r2SCAN+U+rVV10 predicts that C2H7MnO8P (P21/c) has a bulk modulus B0 of 43 GPa.